Computed values

1. half-monolayer (2×1) phase of O in triply coordinated sites on Mo(110), surface Mo atom (bonded to H, O and 10 Mo, and to S of the adsorbate; 1.1 Å below the adsorbate-free surface's top heavy atom) beside reacted H2S (split into SH (on Mo) and H (on Mo)), coverage 0.89 per nm²: r²SCAN on r²SCAN+rVV10 geometries (remark: other products may be lower) ground-state Bader charge of Mo 0.67 e, Bader charge of Mo with the core hole (hole charge included) 0.19 e
2. intermediate in the aqueous cleavage of the Si-C bond of SiF3-CH2SiH3 (a cluster model of SiC or SiCO) by acid hydrolysis with H3O⁺, 3 further explicit waters, etchant at 1 mol/L, associative path; at this point: adduct: B3LYP-D4/C-PCM d(Si–C) for the bond to the leaving group 1.850 Å, Si–O bond distance (new bond) 1.974 Å, angle between the newly bound group and the leaving group at the reaction center 93 degrees
3. CrS(g) + e⁻ → Cr(g) + S⁻(g): B2GP-PLYP-D3(BJ)//ωB97X-D3(BJ) (remark: not checked against measurements) thermodynamic threshold energy at 0 K 0.96 eV
4. non-crystalline In–Ga–Zn oxide with [In]:[Ga]:[Zn] = 3:1:2, Zn atom (bonded to 4 O; 3.86 Å from the defect) at interstitial H (charge +1; as a hydroxyl; nearest metals Zn at 2.2 Å, Ga at 2.5 Å, Ga at 2.8 Å, Zn at 2.8 Å and In at 3.0 Å): r²SCAN (remark: not checked against measurements; a learned potential made the glass; without the cell's charged background, about 0.2 eV higher per unit of positive charge; with the core hole its sign may differ) Zn 1s binding energy shift without final-state effects, relative to the Zn average in the defect-free film 0.16 eV, defect-induced initial-state shift in the Zn 1s binding energy of the same atom -0.14 eV
5. amorphous In2O3, O atom (bonded to 3 In; to 4 In without the defect; 1.56 Å from the defect) at interstitial H (charge -1; as a hydroxyl; nearest metals In at 2.4 Å, In at 2.5 Å, In at 2.6 Å, In at 2.8 Å and In at 3.1 Å): LAK on r²SCAN geometries (remark: such values missed their lab check; a learned potential made the glass; the structure isn't a minimum in HSE06; metals trap two of the electrons, and in HSE06 such forms are almost never as stable as charge +1; includes a lasting rearrangement of the glass) ¹⁷O quadrupolar coupling constant C_Q 2.69 MHz
6. gas-phase DEA reaction GeBrI3 + e⁻ → GeBrI2 + I⁻: ωB97M-V//ωB97X-D3(BJ) (remark: not checked against measurements) thermodynamic threshold energy at 0 K -0.69 eV
7. loss of one N atom from adsorbed HCN to the surface, forming CH* and N*, on Al-terminated CuAl2(001) (θ phase): r²SCAN+rVV10//rev-vdW-DF2 (remark: the same calculation in rev-vdW-DF2 missed its lab check; the surface itself rearranges) forward activation barrier from the adsorbed reactant 0.95 eV
8. an isolated pair of neutral Cu and Ru atoms, lowest electronic state found, the interaction energy over the bare nuclei's repulsion: scalar-relativistic r²SCAN (remark: not checked against measurements) V(r)/[Z₁Z₂e²/(4πε₀r)] at a separation of 0.7 Å 0.0216, V(r)/[Z₁Z₂e²/(4πε₀r)] at a separation of 0.8 Å 0.0143, V(r)/[Z₁Z₂e²/(4πε₀r)] at a separation of 0.9 Å 0.00966, V(r)/[Z₁Z₂e²/(4πε₀r)] at a separation of 1 Å 0.00661, V(r)/[Z₁Z₂e²/(4πε₀r)] at a separation of 1.1 Å 0.00449, V(r)/[Z₁Z₂e²/(4πε₀r)] at a separation of 1.2 Å 0.00302
9. carbon-doped oxide (SiCOH) with one CH3 per Si (amorphous Si22C22O33H66 model), one CO2 molecule, at one cell's bottleneck, centred 1.25 Å from the nearest atom of the undisturbed glass, closest contact O to H 2.51 Å: r²SCAN on r²SCAN+rVV10 geometries (remark: not checked against measurements; the glass is a bond-switching model; the gas only turns or shifts at the saddle; one of the path's saddles is unconfirmed, so the barrier may be too low) Ea for permeation (highest transition state on the easiest route through the glass vs. the free gas) 0.31 eV, percolation barrier for diffusion through the glass, measured from the deepest site 0.42 eV
10. Cu_5 cluster on bare TaN(100) with a distorted cubic structure of the substrate, unreacted with the surface: GGA-PBEsol (remark: the same calculation in r2SCAN+rVV10 missed its lab check; a soft, vacancy-free slab, unlike the real crystal; the flat form isn't level) energy of the heaped or upright form less the flat-lying form -0.01 eV
11. a-SiCN:H with 39 at.% H (modeled as Si36N22C28H54), one CH4 molecule, at one cell's lowest site, centred 2.66 Å from the nearest atom of the undisturbed glass, closest contact H to H 2.36 Å: r²SCAN on r²SCAN+rVV10 geometries (remark: not checked against measurements; the glass is a bond-switching model) incorporation energy E_inc (free-gas reference, negative means bound) -0.05 eV
12. gaseous FeH(CO), name: carbonylhydridoiron: ωB97M-V without VV10//ωB97X-D3(BJ) (remark: not checked against measurements) electronic contribution to the mean static polarizability 7.86 Å³
13. Si(100)-(2×1):H,NH2 with one of each on every dimer and all NH2 along the same edge of the row, N atom (in C9H24HfN3; bonded to 2 C and Hf; one of 3 alike) of the adsorbed product of the step N-H* + Hf(NEtMe)4 → N-Hf(NEtMe)3* + HNEtMe, coverage 0.85 per nm²: r²SCAN ΔSCF on r²SCAN+rVV10 geometries (remark: its lab check passed, but had no case like this; the product may have lower forms) N 1s core-level binding energy (CLBE, from the surface's pre-adsorption vacuum level, aligned to one measured peak) 401.47 eV
14. baddeleyite-type HfO2, substitutional Mg on the Hf site, net spin 1 μB at charge +1 and 0 μB at charge 0: r²SCAN (remark: the same atoms are lower as another defect; such energies were too low in their lab check) vertical emission energy for radiative electron capture at charge state +1 3.30 eV
15. [110]-axis ATGB with a 34.3° tilt angle and (-6 6 5)/(1 -1 -3) boundary planes in CsCl-structure NiAl: GGA-PBEsol (remark: not checked against measurements; a lower structure may exist) grain boundary energy 1.07 J m-2
16. the gas-phase reaction Si(allyl)H3 → SiH3 + allyl: a collision-limit estimate on PBE0-D3(BJ) (remark: not checked against measurements) log10 of the upper-bound first-order rate constant (s⁻¹) in the high-pressure limit at 200 °C -13.4, log10 of the upper-bound first-order rate constant (s⁻¹) in the high-pressure limit at 300 °C -7.9, log10 of the upper-bound first-order rate constant (s⁻¹) in the high-pressure limit at 400 °C -4.1
17. InGaZnO4 (amorphous), Ga atom (bonded to 4 O; 3.16 Å from the defect) at an O vacancy (charge +2; the missing O was bonded to 2 In and 2 Zn; nearest metals Zn at 2.1 Å, In at 2.3 Å, In at 2.4 Å, Zn at 2.6 Å and Ga at 3.2 Å): r²SCAN (remark: such values missed their lab check; a learned potential made the glass) ⁷¹Ga NMR quadrupolar coupling parameter C_Q 26.8 MHz, quadrupole asymmetry parameter η 0.26
18. freestanding ZrO2 membrane with (010) faces and 6 cation layers, derived from the polar oIII polymorph (Pca2_1), polar axis c, with 2 HCl taken up on each face per 27 Å² cell: HSE06 on r²SCAN+rVV10 geometries (remark: not checked against measurements; sensitive to the arrangement of H; the k-mesh can miss a band edge) VBM depth below the mean vacuum level of the two faces 8.68 eV, electron affinity referenced to the mean vacuum level of the two surfaces 3.99 eV, computed band gap Eg (counting any surface states) 4.68 eV
19. gaseous SbCl2, name: antimony dichloride: ωB97M-V//ωB97X-D3(BJ) (remark: a ground state's spin is unsure) Sb-centred 5p character of the orbital holding the additional electron in the structurally relaxed anion 88 %, Cl-centred 3p character of the orbital holding the additional electron in the structurally relaxed anion 10 %, rms radius of the anion orbital holding the extra electron after geometry relaxation 1.9 Å
20. gaseous WF5(OEt)⁻, doublet, anion of: ethoxopentafluorotungsten: ωB97X-D3(BJ) largest ∠F–W–O 174 degrees
21. Al1 Cu2 Ti1 (Fm-3m), (111) top surface, current along [10-1], single crystal with fully diffuse surfaces: r²SCAN + a Boltzmann size-effect model (remark: not checked against measurements; its bulk resistivity comes from a calculation that missed its lab check) thin-film resistivity at 295 K and 5 nm thickness 29.3 uOhm cm, thin-film resistivity at 295 K and 10 nm thickness 22.0 uOhm cm, thin-film resistivity at 295 K and 20 nm thickness 18.4 uOhm cm
22. surface reaction BO(ads) → B(ads) + O(ads) on Si-terminated t-MoSi2(112), t = tetragonal: RPBE//rev-vdW-DF2 (remark: not checked against measurements; the surface itself rearranges; an adsorbed atom has sunk below the surface) reaction energy for separately adsorbed reactants and products 0.36 eV
23. Hf-doped wurtzite AlN with Hf on 6.25% of cation sites and charge-compensating vacancies on 2.08% of cation sites, (0001) film at -3% biaxial strain, one quasi-random Al44Hf3N48 cell: r²SCAN+rVV10 effective coordination number of aluminum 4.0, average bond distance of Al to its bonded neighbors 1.865 Å, effective coordination number of hafnium 4.1, average bond distance of Hf to its bonded neighbors 2.024 Å, effective coordination number of nitrogen 3.9, average bond distance of N to its bonded neighbors 1.871 Å
24. thermal ALD of NiSi on Ni/Si-terminated NiSi(111) from NiCp2, then SiH3CH3, doses: 10 Pa for 2 s then 100 Pa for 10 s, with 5 s purges: a mean-field microkinetic model on rev-vdW-DF2 (worse than guessing on published processes) (remark: this model missed its lab check; the model has no sink for the precursor's carbon, so any that stays limits growth; no growth of NiSi, with solid C favoured; that may be false, as this functional puts deposition too far uphill) net number of Ni atoms deposited per unit area per cycle at 100 °C 0.00 atoms/nm², net number of Si atoms deposited per unit area per cycle at 100 °C 0.00 atoms/nm², net number of Ni atoms deposited per unit area per cycle at 200 °C 0.00 atoms/nm², net number of Si atoms deposited per unit area per cycle at 200 °C 0.00 atoms/nm², net number of Ni atoms deposited per unit area per cycle at 400 °C 0.00 atoms/nm², net number of Si atoms deposited per unit area per cycle at 400 °C 0.00 atoms/nm²
25. a-Ta2O5 (4.7 OH/nm²), MoO2Br2 adsorbed, 1.27 nm² cell, gas at 10 Pa: transition-state theory on optB88-vdW//r²SCAN+rVV10 (remark: not checked against measurements; includes a surface proton's move; one patch of a glass that a learned potential made; the slab has a lower form) base-10 logarithm of the equilibrium fractional coverage of the intact adsorbate at 250 °C, without reactions -1.2
26. clean (10-10) surface of AlN, surface N atom (bonded to H and 3 Al; level with the adsorbate-free surface's top heavy atom) beside reacted acetic acid (split into C2H3O2 (on Al) and H (on N)), coverage 1.08 per nm²: HSE06 ΔSCF on r²SCAN+rVV10 geometries (remark: its lab check passed, but had no case like this; other products may be lower) N 1s core-level binding energy (CLBE, from the surface's pre-adsorption vacuum level, aligned to one measured peak) 402.53 eV, N 1s relative binding energy (substrate line set to zero) 1.41 eV
27. gas-phase reaction Hf(CH3)2Cp2 + cyclo[CH2SiH2CH2SiH2] → Hf(CH2SiH2CH2SiH2CH3)(CH3)Cp2, second reactant: a molecular model of a carbosilane ring of two Si; surface modeled: a low-k organosilicate: transition-state theory with Eckart tunneling on ωB97M-V//ωB97X-D3(BJ) (remark: not checked against measurements; another of the model's groups binds in the highest saddle, which may lie too low) log10 of the fraction of collisions leading to reaction at 100 °C (high-pressure limit) -29.7, log10 of the fraction of collisions leading to reaction at 200 °C (high-pressure limit) -25.2, log10 of the fraction of collisions leading to reaction at 300 °C (high-pressure limit) -22.2, log10 of the fraction of collisions leading to reaction at 400 °C (high-pressure limit) -20.1
28. splitting of RhCl(PF3)* into RhCl* and PF3* on the (111) face of rhodium with preadsorbed oxygen at 6.0 × 10¹⁴ cm⁻², 1.01 nm² cell: harmonic transition-state theory on RPBE//rev-vdW-DF2 (remark: the barrier may be too high, as the path starts above the reactants' lowest state; the layer rearranges into a higher form than its reference, and a lower one may exist; the barrier may be too low, as DFT didn't follow the whole path) log10(k1/s⁻¹), forward step, T = 200 °C -0.4, log10(k1/s⁻¹), forward step, T = 300 °C 1.9, log10(k1/s⁻¹), forward step, T = 400 °C 3.5, log10 kb (s⁻¹ per site, unit coverages) at 300 °C -0.4
29. N dangling bond bonded to two Ga and one Al, close to the interface of Si3N4 on polar Al0.25Ga0.75N faces, 0.8 Å into the Al0.25Ga0.75N from interface 2, the N face, (000-1), of Al0.25Ga0.75N against Si3N4, total charge +1, reaction: N-H + H on an anion → bare N + H2: HISS (remark: one path at one site in one model; an end point may not be fully relaxed; the path dips below its start; not checked against measurements) EIS relative to isolated DB⁰ + H2(g) + h⁺ at the Al0.25Ga0.75N VBM -6.67 eV
30. an O vacancy in amorphous In-Zn oxide (In:Zn = 5:1), 174-atom sample no. 1: DD-PBE0 (remark: a learned potential made the glass; not checked against measurements) percolation barrier for migration, referenced to the deepest site, charge +2 1.22 eV
31. Sc-doped wurtzite Zn0.67Mg0.33O with Sc on 4.17% of cation sites and charge-compensating vacancies on 2.08% of cation sites, stress-free, one quasi-random Zn29Mg16Sc2O48 cell, single domain: r²SCAN+rVV10 (remark: this method missed its lab check; functionals disagree widely) piezoelectric coefficient d33 25.5 pm/V, effective piezoelectric coefficient d33,f of a clamped film along c 12.15 pm/V
32. gas-phase dissociation GaHMeCl⁻ → GaHMe + Cl⁻: ωB97M-V//ωB97X-D3(BJ) (remark: not checked against measurements) 0 K dissociation energy 1.58 eV